Calculated properties

## VIrGe (space group F-43m)
r2SCAN meta-GGA results
electrons per atom (filled shells, V 3d): 3.8
band centre from the valence band top (filled shells, V 3d): -1.68 eV
electrons per atom (filled shells, Ir 5d): 8.0
band centre from the valence band top (filled shells, Ir 5d): -3.34 eV
electrons per atom (filled shells, Ge 4s): 1.4
band centre from the valence band top (filled shells, Ge 4s): -9.02 eV

## K2LiCaBr5 (space group Cmc21)
r2SCAN+rVV10 results
electrons per atom (filled shells, K 3p): 6.0
band centre from the valence band top (filled shells, K 3p): -11.68 eV
electrons per atom (filled shells, Br 4p): 5.7
band centre from the valence band top (filled shells, Br 4p): -1.07 eV

## In6ReO12 (space group R-3)
r2SCAN meta-GGA results
electrons per atom (filled shells, In 5s): 0.5
band centre from the valence band top (filled shells, In 5s): -6.67 eV
electrons per atom (filled shells, In 5p): 0.7
band centre from the valence band top (filled shells, In 5p): -4.96 eV
electrons per atom (filled shells, Re 5d): 4.0
band centre from the valence band top (filled shells, Re 5d): -5.82 eV

## Zr6Bi2P (space group P-62m)
r2SCAN meta-GGA results
electrons per atom (filled shells, P 3p): 3.6
band centre from the Fermi level (filled shells, P 3p): -4.49 eV

## Nb7V (space group I4/mmm)
r2SCAN meta-GGA results
electrons per atom (filled shells, Nb 4d): 4.3
band centre from the Fermi level (filled shells, Nb 4d): -1.71 eV
electrons per atom (filled shells, V 3d): 3.8
band centre from the Fermi level (filled shells, V 3d): -1.38 eV

## Ce4RuPt3 (space group Pmm2)
r2SCAN meta-GGA results
electrons per atom (filled shells, Ce 5d): 2.2
band centre from the Fermi level (filled shells, Ce 5d): -2.61 eV
electrons per atom (filled shells, Ce 4f): 1.1
band centre from the Fermi level (filled shells, Ce 4f): -0.75 eV
electrons per atom (filled shells, Ru 4d): 7.2
band centre from the Fermi level (filled shells, Ru 4d): -2.45 eV

## SrPF (space group Cmcm)
r2SCAN meta-GGA results
electrons per atom (filled shells, P 3p): 3.8
band centre from the Fermi level (filled shells, P 3p): -3.10 eV
electrons per atom (filled shells, F 2p): 5.8
band centre from the Fermi level (filled shells, F 2p): -6.04 eV

## CsCuPSe3 (space group P21/c)
r2SCAN+rVV10 results
electrons per atom (filled shells, Cs 5p): 6.0
band centre from the valence band top (filled shells, Cs 5p): -8.43 eV
electrons per atom (filled shells, Cu 3d): 9.8
band centre from the valence band top (filled shells, Cu 3d): -1.74 eV
electrons per atom (filled shells, P 3p): 3.0
electrons per atom (filled shells, Se 4p): 4.6

## LaEu2Rh (space group Cmcm)
r2SCAN meta-GGA results
electrons per atom (filled shells, Eu 4f): 6.8
band centre from the Fermi level (filled shells, Eu 4f): -0.49 eV
electrons per atom (filled shells, Rh 4d): 8.3
band centre from the Fermi level (filled shells, Rh 4d): -2.54 eV

## ordered Ba0.5Ca0.5B6 (space group Fm-3m)
r2SCAN meta-GGA results
electrons per atom (filled shells, Ba 5p): 5.9
band centre from the Fermi level (filled shells, Ba 5p): -12.27 eV
electrons per atom (filled shells, B 2p): 2.5
band centre from the Fermi level (filled shells, B 2p): -4.31 eV

## Ba2CuAu3Ge4 (space group P-4m2)
r2SCAN meta-GGA results
electrons per atom (filled shells, Ge 4s): 1.7
band centre from the Fermi level (filled shells, Ge 4s): -8.27 eV
electrons per atom (filled shells, Ge 4p): 3.2
band centre from the Fermi level (filled shells, Ge 4p): -2.86 eV

## K3AcPu2Te6 (space group C2/m)
r2SCAN+rVV10 results
electrons per atom (filled shells, K 3p): 6.0
band centre from the valence band top (filled shells, K 3p): -13.86 eV
electrons per atom (filled shells, Ac 6d): 1.9
electrons per atom (filled shells, Ac 5f): 0.4
band centre from the valence band top (filled shells, Ac 5f): -2.43 eV
electrons per atom (filled shells, Pu 6d): 2.0